Computed values

GdPdAl, (10-10) surface slab, thickness ≈ 12 Å
functional: PBEsol
lattice parameter a: 4.114 Å
lattice constant b: 7.039 Å
avg. NN distance rNN: 2.717 Å
z_max − z_min of the atomic positions: 10.94 Å

tetragonal Ni2CuAl [#139], (100) facet, 7.4 Å thick
functional: r2SCAN+rVV10
DOS near EF (about ±0.2 eV): 0.507 states/eV per atom

SrMg2Au [Cmcm], (110) surface, 12.3 Å film
functional: BEEF-vdW
remark: doubtful: it includes the strain energy of another functional's geometry
surface energy γ: 0.8 J/m²

tetragonal CsRbOsO4 [#82], Rb-site Ba, substituted fraction x = 1/4
functional: r2SCAN+D3(BJ)
total spin magnetic moment of the cell: 1 Bohr magnetons
max. atomic spin moment ms: 0.111 Bohr magnetons

trigonal RbCdIrCl6 [#149], neutral F in an interstitial position, 27 atoms/cell
functional: r2SCAN+D3(BJ)
total spin magnetic moment of the cell: 1 Bohr magnetons
max. atomic spin moment ms: 0.245 Bohr magnetons

hexagonal ordered Hf2Se0.5S0.5 [#187]
functional: MS-PBEl
DOS near EF (about ±0.4 eV): 0.453 states/eV per atom

hexagonal Y2NiGe3 [#191], neutral Ge-on-Ni antisite, 24-atom supercell, referenced to the pure elements
functional: r2SCAN
remark: doubtful
energy of formation: 2.1 eV

rhombohedral InGa4NAs4 [#160], neutral Ga vacancy defect (site 1 of 4), 40 atoms/cell
functional: LDA
remark: doubtful
total spin magnetic moment of the cell: 0.062 Bohr magnetons
max. atomic spin moment ms: 0.018 Bohr magnetons

tetragonal TiNb2Ge2 [#127]
functional: r2SCAN
remark: doubtful: two programs disagree under PBEsol
extinction coefficient k at 589 nm: 2.974

Hf6CoP2 [P31m]
functional: PBEsol
DOS near EF (about ±0.4 eV): 0.698 states/eV per atom

trigonal Y4CNS2 [#164], neutral C vacancy defect, 32 atoms/cell
functional: r2SCAN
DOS near EF (about ±0.4 eV): 0.358 states/eV per atom

hexagonal Ti2Si [#189], (10-10) facet, 11.8 Å thick
functional: HSE06
remark: doubtful: it includes the strain energy of another functional's geometry
surface energy γ: 2.6 J/m²